Calculated properties

ordered K0.5Na0.5OH [I4/mcm]
functional: r2SCAN
convex hull distance ΔE_hull: 15 meV atom⁻¹
E_coh per atom: 3.47 eV per atom
density: 2.25 g/cc

SrHfN2 [P4/nmm]
functional: HSE06
calculated VBM–CBM gap: 2.60 eV

KAgC2 [P4/mmm]
functional: r2SCAN
average Bader charge of K: 0.84 e
average Bader charge of Ag: 0.28 e
average Bader charge of C: -0.56 e

Ca3MnBr2Cl6 [C2/m]
functional: r2SCAN+U+rVV10
fully spin-polarised energy range at the top of the valence band: 0.47 eV
fully spin-polarised energy range at the bottom of the conduction band: 0.01 eV

YbB2O4Cl [P-1]
functional: r2SCAN
Js: 0.12 T

Cs2KMoBr6 [Fm-3m]
functional: r2SCAN+U+rVV10
heat of formation: -1.61 eV per atom

LaY8 [Fmm2]
functional: r2SCAN
average Bader charge of La: -0.33 e
average Bader charge of Y: 0.10 e

HfRh2Au [P4/mmm]
functional: r2SCAN
interband imaginary permittivity ε″ at 0.5 eV: 23
interband imaginary permittivity ε″ at 0.75 eV: 27
interband imaginary permittivity ε″ at 1 eV: 19
interband imaginary permittivity ε″ at 1.25 eV: 17
interband imaginary permittivity ε″ at 1.5 eV: 14
interband imaginary permittivity ε″ at 2 eV: 23

PtPaO5 [C2/c]
functional: HSE06
calculated fundamental gap including spin–orbit effects: 0.00 eV

MgAtBr [C2/m]
functional: r2SCAN+SOC
spin-orbit-induced spin splitting in the valence band: 0.00 meV
k-linear spin-splitting coefficient of the valence band: 0.00 eV Å
conduction-band spin splitting: 0.00 meV
CB spin-splitting coefficient α: 0.00 eV Å

Cu2AgZn2Al2 [C2/m]
functional: r2SCAN
product of resistivity and electron mean free path along the least favourable axis: 13.5 ×10⁻¹⁶ Ω m²

CsUO2(SeO3)Cl [P21/c]
functional: r2SCAN
electric field gradient Vzz at Se: -35.4 ×10²¹ V/m²
(Vxx − Vyy)/Vzz at the Se site: 0.21
electric field gradient Vzz at Cl: 4.20 ×10²¹ V/m²
(Vxx − Vyy)/Vzz at the Cl site: 0.66
magnitude of e²qQ/h at the Cl site: 8.30 MHz
maximum chlorine nuclear quadrupole resonance (NQR) frequency: 4.45 MHz

Mg3ZnGa [P1]
functional: r2SCAN
electronic density of states at the Fermi level N(EF): 0.34 per eV per atom

CaY5Rh6 [Immm]
functional: r2SCAN
heat of formation: -0.80 eV per atom

Fr4PoSe [P4/mmm]
functional: r2SCAN+rVV10
average Bader charge of Fr: 0.72 e
average Bader charge of Po: -1.40 e
average Bader charge of Se: -1.48 e

LuSeAt [Pmmn]
functional: r2SCAN+rVV10
heat of formation: -1.72 eV per atom

CaNi2(VO)2(PO4)4 [Pmc21]
functional: r2SCAN+U shifted to the HSE06 gap
n(0): 1.95
optical permittivity ε_opt: 3.81
refractive index at 589 nm: 2.09
long-wavelength birefringence: 0.165
589 nm birefringence: 0.282
threshold energy for direct absorption of 1 per micrometer: 2.33 eV

TlMnF3 [Pm-3m]
functional: r2SCAN+U
per-atom electron population of the occupied F(2p) states: 5.7
F 2p-band center vs. VBM (occupied states): -4.00 eV

Zr2RhAu [Amm2]
functional: r2SCAN
calculated fundamental gap including spin–orbit effects: 0.00 eV

Rb3K5Cl8 [R-3m]
functional: r2SCAN+rVV10
K–Cl nearest-neighbor distance: 3.12 Å
Rb–Cl nearest-neighbor distance: 3.24 Å

YIrO4 [P21/c]
functional: r2SCAN
heat of formation: -2.11 eV per atom

ScIr2Zn [P4/mmm]
functional: r2SCAN
bulk elastic modulus: 199 GPa

Li2NiCl4 [Cmmm]
functional: r2SCAN+U
hole eff. mass (c direction): 0.65 m₀
effective mass of holes in the a direction: 16 m₀

NiAuSe2 [P63/mmc]
functional: r2SCAN
mean imaginary dielectric constant ε₂ due to interband transitions at wavelengths of 800 to 2500 nm: 15

Ca2Rh3Ga [R-3m]
functional: r2SCAN
Re εr at 633 nm wavelength: -6.1
imaginary part of the dielectric constant at a wavelength of 633 nm: 23

claudetite (As2O3) [P21/c]
functional: r2SCAN+rVV10 shifted to the HSE06 gap
n(0): 1.96
optical permittivity ε_opt: 3.83
refractive index at 589 nm: 2.00
long-wavelength birefringence: 0.061
589 nm birefringence: 0.067
Abbe coefficient: 29
measured: refractive index 1.92 (claudetite, at 589 nm, anisotropic crystal), size of the birefringence 0.14 (claudetite, greatest minus least index)

Rb2Pb3Br8 [C2/m]
functional: r2SCAN+rVV10
electric field gradient Vzz at Rb: -2.01 ×10²¹ V/m²
(Vxx − Vyy)/Vzz at the Rb site: 0.15
magnitude of e²qQ/h at the Rb site: 6.49 MHz
maximum rubidium nuclear quadrupole resonance (NQR) frequency: 3.26 MHz

Ni5CuAl6 [Cmmm]
functional: r2SCAN
V/N: 11.9 Å³ per atom

CsTlIrF6 [P312]
functional: HSE06
magnitude of the largest Ir magnetic moment within atomic spheres: 0.55 μ_B

Nb2Cr3Al [R-3m]
functional: r2SCAN
mean imaginary dielectric constant ε₂ due to interband transitions at wavelengths of 800 to 2500 nm: 52

C8H8N2S [P-1]
functional: r2SCAN+rVV10
C–H nearest-neighbor distance: 1.08 Å
C–N nearest-neighbor distance: 1.31 Å
C–S nearest-neighbor distance: 1.69 Å

EuMg2Bi2 [P-3m1]
functional: r2SCAN+rVV10 shifted to the HSE06 gap
refractive index for 589 nm light polarised normal to the c axis: 3.45
refractive index along the c axis at 589 nm: 3.65